Simulation summary

compound & symmetry & case & theory & result \\
\hline
MoNi & P4/nmm, #129 & - & MS-B86bl & mean density of states in a window of roughly ±0.2 eV centred on EF 1.142 states/eV per atom; avg. Fermi velocity vF 2.170 10⁵ m/s \\
NTi₃ & R3̄c, #167 & - & optB88-vdW & mean density of states in a window of roughly ±0.2 eV centred on EF 0.850 states/eV per atom \\
NiPt₂Ti & I4/mmm, #139 & - & GGA-PBEsol & mean density of states in a window of roughly ±0.2 eV centred on EF 0.674 states/eV per atom; avg. Fermi velocity vF 3.096 10⁵ m/s; direction-averaged ωp 4.086 eV; ħω_p,ab 3.788 eV; ωp ∥ c 4.623 eV; direction-averaged ρλ 13.13 10⁻¹⁶ Ω m² \\
Y2Co2RhSn & C2/m & on the lattice of Y2Co2RhGe & PBEsol+SOC & mean density of states in a window of roughly ±0.2 eV centred on EF 0.839 states/eV per atom \\
RuCoNiAl3 & P4mm & - & HSE12 & mean density of states in a window of roughly ±0.2 eV centred on EF 0.170 states/eV per atom \\
MoRu3 & I4/mmm & - & rev-vdW-DF2 & mean density of states in a window of roughly ±0.2 eV centred on EF 0.904 states/eV per atom; avg. Fermi velocity vF 5.038 10⁵ m/s \\
Al₂IrPt₂ & P3̄m1, #164 & at p = 20 GPa & r²SCAN & mean density of states in a window of roughly ±0.2 eV centred on EF 0.204 states/eV per atom \\
PdY₃Zn₂ & P4/mmm, #123 & - & AM05 & mean density of states in a window of roughly ±0.2 eV centred on EF 0.694 states/eV per atom \\
Ir₂MgSn₂ & P3̄m1, #164 & under biaxial strain of -1.5% in the (112̄0) plane & GGA-PBEsol & mean density of states in a window of roughly ±0.2 eV centred on EF 0.409 states/eV per atom; E_strain 6.682 meV/atom; mean in-plane stress (negative in compression) -3.930 GPa \\
AlCNb₂ & R3m, #160 & - & r²SCAN & mean density of states in a window of roughly ±0.2 eV centred on EF 0.365 states/eV per atom; avg. Fermi velocity vF 5.225 10⁵ m/s; direction-averaged ωp 4.849 eV; ħω_p,ab 5.700 eV; ωp ∥ c 2.357 eV; direction-averaged ρλ 13.23 10⁻¹⁶ Ω m² \\
HfZrVN2 & R3m & - & r²SCAN+SOC & mean density of states in a window of roughly ±0.2 eV centred on EF 0.451 states/eV per atom \\
V2MoCr & F-43m & - & WC & mean density of states in a window of roughly ±0.2 eV centred on EF 0.912 states/eV per atom; avg. Fermi velocity vF 4.824 10⁵ m/s \\